compound & space group & system & theory & remark & result \\
\hline
PdAu2In & I-4m2, tetragonal & (100) slab, 6.2 Å film & DFT-PBEsol & - & surface energy γ 1.19 J/m^2 \\
auricupride (AuCu3) & - & Na_Cu, 1 in 24 & HISS & - & DOS within ~0.4 eV of EF 0.225 states/eV per atom \\
Cs4RbCuSb2 & R-3m & - & optB88-vdW & - & E_mix (ref. Cs5CuSb2 and Rb5CuSb2, both R-3m) 16.74 meV atom⁻¹ \\
Sr2Ir3AuGa4 & C222 & Ge substituting for Ga (site 1 of 3), 1 in 12 & DFT-HSE06 & - & DOS within ~0.4 eV of EF 0.379 states/eV per atom \\
KCNS & Pbcm & (010) surface, 16.4 Å film & vdW-DF-C09 & - & E_vac − E_VBM 5.76 eV \\
NaCuZr2F11 & P-1, triclinic & neutral V_F (site 5 of 6), 30-atom cell & DFT-PBEsol & - & M_tot per cell 1 Bohr magnetons; largest on-site spin moment 0.429 Bohr magnetons \\
BaNCOI & Pnma, orthorhombic & Si_C, 1 in 8 & DFT-HSE06 & - & calculated largest gap near EF 3.767 eV; calculated energy of the lowest unoccupied state relative to the highest occupied state 3.767 eV \\
SnTe3 & P4/mmm & (110) surface, 9.4 Å film & DFT-r2SCAN & - & average nearest-neighbor distance 3.052 Å; separation of the film's two opposite outermost atomic planes 6.218 Å; minimum atomic pair distance r_min 3.007 Å \\
CrCuAl & P4/nmm & (100) surface, 8.8 Å film & DFT-r2SCAN & - & workfunction 4.02 eV \\
Cu8Zn4Sn4SeS15 & Cm & - & PBEsol+D3(BJ) & doubtful & calculated largest gap near EF 0.337 eV \\
SrHOCl & P63mc, hexagonal & (11-20) slab, 8.2 Å film & HISS & - & calculated Eg^dir 6.496 eV \\
Al4Te5S & Cm & - & OFR2 & doubtful: it includes the strain energy of another functional's geometry & E_mix (ref. Al2S3 and Al2Te3, both I41md) -3.682 meV atom⁻¹ \\
Sr2Cu2ZnO2S2 & I4/mmm, tetragonal & (100) slab, 4.0 Å film & DFT-HSE06 & - & surface energy γ 0.73 J/m^2 \\
Ba2SrFeO6 & I4/m, tetragonal & (100) slab, 8.8 Å film & DFT-HSE06 & doubtful: it includes the strain energy of another functional's geometry & surface energy γ 0.78 J/m^2 \\
Mn2GeI6 & P-31m, trigonal & - & DFT-HSE06 & not the ground state & magnetic moment per atom 1.11 μB/atom \\
CaPt4Ge2 & P42/mnm & (001) surface, 9.8 Å film & DFT-r2SCAN & doubtful & DOS within ~0.2 eV of EF 0.398 states/eV per atom \\
LaYS3 & P21/m & (001) surface, 15.6 Å film & PET-OMAD-S (machine-learned potential) & - & surface energy γ 0.35 J/m^2 \\
Ta5Mo4 & P-3m1, trigonal & - & DFT-r2SCAN & - & length of lattice vector a 4.564 Å; c 8.376 Å \\
BaGeP2 & I-42d, tetragonal & - & r2SCAN+SOC & - & calculated band gap 0.83 eV \\
Ca3Mg2Al7 & C2/m, monoclinic & - & DFT-PBEsol & - & calculated band gap 0.00 eV \\
Ba2Pd4ZnIn3 & C222, orthorhombic & neutral V_Ba, 30-atom cell, from the pure elements & BEEF-vdW & doubtful: it includes the strain energy of another functional's geometry & energy of formation 2.29 eV \\
Hg2ZnTe3 & Cc, monoclinic & (010) slab, 20.3 Å film & DFT-PBEsol & - & E_vac − E_VBM 4.88 eV \\
Ni5Cu7 & P3m1, trigonal & Pd_Cu (site 1 of 7), 14.3% Pd & BEEF-vdW & - & DOS within ~0.4 eV of EF 0.981 states/eV per atom; electron spin polarization in an energy window around EF -45.67 %; largest on-site spin moment 0.676 Bohr magnetons \\
WVS3Te & P3m1, trigonal & As_S (site 5 of 6), 1 in 18 & DFT-r2SCAN & - & DOS within ~0.4 eV of EF 0.241 states/eV per atom; electron spin polarization in an energy window around EF -33.36 %; M_tot per cell 4.17 Bohr magnetons; largest on-site spin moment 0.918 Bohr magnetons \\